Simulation summary

| crystal | system | theory | shortest bond from adsorbate O to surface Ni [Å] | largest change in C-O bond length on adsorption [Å] | largest change in O-H bond length on adsorption [Å] | largest change in C-H bond length on adsorption [Å] |
|---|---|---|---|---|---|---|
| methanol on clean Ni(100) | non-dissociative adsorption, θ = 1.04 nm⁻² | r2SCAN+rVV10 | 2.12 | 0.034 | 0.013 | -0.006 |